{"compound": "AlCu₂Co", "space_group": "R3m", "method": "EAM (force field)", "Hill shear modulus [GPa]": 28.86, "aggregate Young's modulus Y (VRH) [GPa]": 78.01, "elastic modulus C11 [GPa]": 135.9, "elastic modulus C12 [GPa]": 65.34, "elastic modulus C13 [GPa]": 54.04, "elastic modulus C33 [GPa]": 171.4}
{"compound": "(001) Ge₂Si₃ surface", "space_group": "C2/c", "system": "9.3 Å film with H-terminated surfaces", "method": "LDA", "remark": "doubtful: it includes the strain energy of another functional's geometry", "surface formation energy with respect to the bulk and H₂ molecules [J/m^2]": 0.111}
{"compound": "(001) NbVO₄ surface", "space_group": "P2/c", "system": "5.0 Å thick layer", "method": "HSE06", "nearest-neighbor distance averaged over all atoms [Å]": 1.868, "vertical distance between the film's topmost and bottommost nuclei [Å]": 4.173, "shortest interatomic distance [Å]": 1.810}
{"compound": "(11-20) CoIrSrO₆ surface", "space_group": "P312", "system": "5.1 Å thick layer", "method": "HSE06", "calculated band gap [eV]": 1.89}
{"compound": "InCa₃NSb₂", "space_group": "Immm", "system": "Si substitutional on Sb (SiSb), 1 out of 10", "method": "PBEsol", "ΔE_sub [eV]": 1.82}
{"compound": "Ni3Al", "space_group": "Pmmn", "system": "(100) surface, 8.1 Å film", "method": "LDA", "mean density of states in a window of roughly ±0.2 eV centred on E_F [states/eV per atom]": 1.348}
{"compound": "ReUB₃", "space_group": "P6₃/mmc", "method": "optB88-vdW", "mean density of states in a window of roughly ±0.4 eV centred on E_F [states/eV per atom]": 0.802}
{"compound": "cobalt phosphoselenide", "space_group": "P2₁/c", "system": "S substitutional on P (SP), 1 out of 8", "method": "PBEsol", "ΔE_sub [eV]": 0.48}
{"compound": "SnScSr", "space_group": "P4/nmm", "method": "MS1", "remark": "doubtful: it includes the strain energy of another functional's geometry", "E_f [eV/atom]": -0.60}
{"compound": "(311) AlPt₃ surface", "space_group": "Pm-3m", "system": "7.0 Å thick layer", "method": "PBEsol", "surface energy γ [J/m^2]": 2.23}
{"compound": "InPd₇Ge₂", "space_group": "I4/mmm", "method": "PBEsol", "B_0 [GPa]": 168}
{"compound": "Y₈CSe₃S₄", "space_group": "R-3m", "system": "neutral antisite S on the Se sublattice (SSe), 32-atom simulation cell", "method": "LDA", "mean density of states in a window of roughly ±0.4 eV centred on E_F [states/eV per atom]": 0.361}
{"compound": "(001) Cu₂LiKBr₄ surface", "space_group": "I222", "system": "8.3 Å thick layer", "method": "HSE06", "nearest-neighbor distance averaged over all atoms [Å]": 2.461, "vertical distance between the film's topmost and bottommost nuclei [Å]": 7.260, "shortest interatomic distance [Å]": 2.270}
{"compound": "YVO4", "space_group": "I41/amd", "system": "Pt substituting for V, 16.7% Pt", "method": "r2SCAN", "net spin magnetization integrated over the cell [μB]": 1.001, "largest local magnetic moment (spin contribution) [μB]": 0.452}
{"compound": "Ga₆PAs₄Sb", "space_group": "Cm", "method": "r2SCAN", "calculated widest band gap in the vicinity of the Fermi level [eV]": 0.502, "calculated gap between the highest occupied and lowest unoccupied levels [eV]": 0.502}
{"compound": "Ti", "space_group": "P6/mmm", "system": "(10-11) surface, 6.8 Å film", "method": "r2SCAN", "work function Φ [eV]": 4.05, "experimental value": "Ti (P63/mmc): work function 4.3 eV (typical literature value)"}